{"compound": "4H-SiC", "space_group": "No. 186", "system": "substitutional F on the C site adjacent to substitutional B on the Si site, ground-state configuration in each charge state", "method": "r2SCAN", "remark": "not checked against measurements", "lowest principal value of the defect elastic dipole, q = +2, Fermi energy at the valence-band maximum (expansion positive) [eV]": -10.7, "intermediate principal double-force moment of the defect (elastic dipole, positive = expansive), charge +2, Fermi level at the top of the valence band [eV]": -5.5, "P1 in the +2 charge state for EF = Ev (elastic dipole principal values ordered P1 ≥ P2 ≥ P3, positive for dilatation of the crystal) [eV]": 6.6}